{"compound": "monoclinic ordered Hf₁.₅Zr₁.₅N₂O₃", "space_group": "#8", "method": "MACE-MPA-0 (machine-learned potential)", "remark": "without LO-TO splitting", "highest Γ-point phonon frequency [cm⁻¹]": 678}
{"compound": "Al2B2N3P", "space_group": "P-6m2", "method": "rVV10", "remark": "without LO-TO splitting", "highest Γ-point phonon frequency [cm⁻¹]": 1064}
{"compound": "tetragonal MgSnZn₂O₄", "space_group": "#111", "system": "at a pressure of 12 GPa", "method": "DFT-PBE", "remark": "without LO-TO splitting", "highest Γ-point phonon frequency [cm⁻¹]": 532}
{"compound": "hexagonal VAl", "space_group": "#187", "system": "same cell size and shape as TiAl", "method": "PET-OMat-S (machine-learned potential)", "remark": "without LO-TO splitting", "highest Γ-point phonon frequency [cm⁻¹]": 273}